Q: What does LDA give for Ta substituting for Nb in NbSi2 in P3112 (1 in 9)?
A: The D(E) averaged from about 0.4 eV below to about 0.4 eV above EF is 0.318 states/eV per atom.

Q: What does BLYP give for the (001) facet of FeSi-type ZrSb (8.4 Å slab)?
A: The D(E) averaged from about 0.4 eV below to about 0.4 eV above EF is 0.642 states/eV per atom.

Task: estimate the PBE+D3(BJ) result for V_Li (q = 0) (next to 3 Bi and 9 Li) in Li₅Bi in R32, rhombohedral (supercell size: 24 atoms).
Answer: D(E) averaged from about 0.4 eV below to about 0.4 eV above EF 0.359 states/eV per atom

Task: estimate the PBEsol result for Hf_Ti (11-fold site) in Ti₂Pd₃Si₂ in R3m, rhombohedral (1/8 substitution).
Answer: D(E) averaged from about 0.4 eV below to about 0.4 eV above EF 0.442 states/eV per atom